{"formula": "Ga1 In1 Te3", "sg": "P2₁/c, No. 14", "case": "(010) slab, film thickness 8.1 Å", "xc": "MS1", "remark": "doubtful: it includes the strain energy of another functional's geometry", "surface energy [J/m2]": 0.11}
{"formula": "Fr2MoOCl5", "sg": "I4mm", "case": "(100) surface, 10.9 Å film", "xc": "HSE06 hybrid DFT", "largest spin moment on one atom [μB]": 0.484}
{"formula": "Al1 As1 Ga5 N5", "sg": "P3, No. 143", "case": "neutral nitrogen vacancy defect (Vac_N) (site 3 of 3), 36-site supercell", "xc": "r2SCAN meta-GGA", "mean outward shift of the defect site's first shell of neighbours [Å]": -0.072, "largest shift of a host atom [Å]": 0.167}
{"formula": "La4ZnAl2", "sg": "R-3m", "xc": "r2SCAN meta-GGA", "lattice constant a [Å]": 5.342, "lattice constant c [Å]": 25.89, "density [g/cm³]": 5.255, "mean distance to the nearest neighbour [Å]": 3.239, "shortest distance between two atoms [Å]": 3.230}
{"formula": "C3 Ge7 Si2", "sg": "Cm, No. 8", "case": "neutral germanium vacancy defect (Vac_Ge) (site 1 of 7), vs. pure elements, 36 atoms/cell", "xc": "r2SCAN+SOC", "remark": "doubtful: it includes the strain energy of another functional's geometry", "defect formation energy [eV]": 1.10}
{"formula": "Al5 Cu1 Rh4", "sg": "P4/mmm, No. 123", "case": "cobalt incorporated on the rhodium sublattice (Co_Rh) (site 2 of 2), 1 out of 16", "xc": "r2SCAN meta-GGA", "density of states within about 0.4 eV of the Fermi level [states/eV per atom]": 0.254}
{"formula": "Ag5 Al4", "sg": "I4/mmm, No. 139", "case": "neutral silver vacancy defect (Vac_Ag) (next to 6 Ag and 6 Al), 27-site supercell", "xc": "r2SCAN+D3(BJ)", "density of states within about 0.4 eV of the Fermi level [states/eV per atom]": 0.318}
{"formula": "Hg3 S1 Se2", "sg": "Cc, No. 9", "case": "(010) slab, film thickness 6.4 Å", "xc": "PET-OMat-S (machine-learned potential)", "surface energy [J/m2]": 0.17}
{"formula": "Pd2 Ta1", "sg": "Immm, No. 71", "case": "arsenic incorporated on the palladium sublattice (As_Pd), 1 out of 18", "xc": "DFT (PBEsol)", "substitution energy [eV]": 0.59}
{"formula": "C1 Fe4 Ga2 Mn2", "sg": "P4/mmm, No. 123", "xc": "N12", "remark": "doubtful: it includes the strain energy of another functional's geometry", "energy of formation [eV/atom]": -0.17}
{"formula": "Cu1 Ir1 Ti6", "sg": "Pm3̄, No. 200", "xc": "DFT (PBEsol)", "calculated band gap [eV]": 0.00}
{"formula": "Ge1 Si2", "sg": "Pmna, No. 53", "xc": "DFT (PBEsol)", "calculated band gap [eV]": 0.24}
{"formula": "Ag4 Cu1", "sg": "C2/m, No. 12", "case": "(100) slab, film thickness 9.4 Å", "xc": "BEEF-vdW", "calculated band gap [eV]": 0.00}
{"formula": "cubic ZnO₂", "case": "cadmium incorporated on the zinc sublattice (Cd_Zn), 1 out of 16", "xc": "r2SCAN+D4", "substitution energy [eV]": 0.97}
{"formula": "Ge1 P1", "sg": "P3̄m1, No. 164", "case": "two-dimensional crystal, 1L", "xc": "rev-vdW-DF2", "cleavage energy [J/m2]": 0.36}
{"formula": "S4 Sc3", "sg": "P1̄, No. 2", "case": "phosphorus incorporated on the sulfur sublattice (P_S) (4-fold site), 1 out of 16", "xc": "BEEF-vdW", "remark": "doubtful: it includes the strain energy of another functional's geometry", "substitution energy [eV]": 1.62}
{"formula": "Pd2 Zn3", "sg": "R3̄m, No. 166", "case": "mercury incorporated on the zinc sublattice (Hg_Zn) (next to 6 Pd and 8 Zn), 1 out of 21", "xc": "MS1", "remark": "doubtful: it includes the strain energy of another functional's geometry", "substitution energy [eV]": 0.90}
{"formula": "Cu1 K2 P1", "sg": "Cmcm, No. 63", "case": "neutral copper vacancy defect (Vac_Cu), 32-site supercell", "xc": "r2SCAN meta-GGA", "net spin moment of the cell [μB]": 1, "largest spin moment on one atom [μB]": 0.173}
{"formula": "Ni2 Pt1 W1", "sg": "I4̄m2, No. 119", "xc": "DFT (PBEsol)", "energy of formation [eV/atom]": -0.22}
{"formula": "S2 Si1", "case": "two-dimensional crystal", "xc": "DFT (PBEsol)", "ionization energy [eV]": 6.39}
{"formula": "Cu2 Ga3 La1", "sg": "P6/mmm, No. 191", "case": "lead incorporated on the gallium sublattice (Pb_Ga), 1 out of 18", "xc": "HSE06 hybrid DFT", "density of states within about 0.4 eV of the Fermi level [states/eV per atom]": 0.275}
{"formula": "InGa2P3", "sg": "C2/m", "case": "(100) surface, 6.0 Å film", "xc": "DFT-LDA", "remark": "doubtful: it includes the strain energy of another functional's geometry", "surface energy [J/m2]": 0.85}
{"formula": "Cu3 O4 Zn1", "sg": "Pm3̄m, No. 221", "xc": "vdW-DF-C09", "density of states within about 0.4 eV of the Fermi level [states/eV per atom]": 0.537, "shear modulus (Hill average) [GPa]": 60.30, "Young's modulus (Hill average) [GPa]": 164.5, "highest zone-centre vibration of the computed cell [cm⁻¹]": 490.5, "Poisson's ratio (Hill average)": 0.364, "longitudinal speed of sound in a polycrystal [km/s]": 6.285}
{"formula": "C4 Mo2 Nb1 Ti1", "sg": "C2/m, No. 12", "case": "(010) slab, film thickness 7.7 Å", "xc": "HSE06 hybrid DFT", "work function [eV]": 3.90}